Computed values

Task: estimate the r²SCAN result for DyRh2Si2 (I4/mmm).
Answer: imaginary part of the interband dielectric function at 0.5 eV 43, imaginary part of the interband dielectric function at 0.75 eV 38, imaginary part of the interband dielectric function at 1 eV 36, imaginary part of the interband dielectric function at 1.25 eV 24, imaginary part of the interband dielectric function at 1.5 eV 22 and imaginary part of the interband dielectric function at 2 eV 17

Task: estimate the r2SCAN+U result for U2CeO6 (Immm).
Answer: imaginary part of the interband dielectric function at 3 eV 0.45 and imaginary part of the interband dielectric function at 5 eV 3.8

Q: What does r2SCAN+rVV10 give for HgBiN (C2/m)?
A: The imaginary part of the interband dielectric function at 0.5 eV is 26, the imaginary part of the interband dielectric function at 0.75 eV is 6.2, the imaginary part of the interband dielectric function at 1 eV is 4.3, the imaginary part of the interband dielectric function at 1.25 eV is 7.7, the imaginary part of the interband dielectric function at 1.5 eV is 8.2 and the imaginary part of the interband dielectric function at 2 eV is 16.

Q: What does r²SCAN give for Ag6Y2La (P6/mmm)?
A: The imaginary part of the interband dielectric function at 3 eV is 6.6 and the imaginary part of the interband dielectric function at 5 eV is 5.5.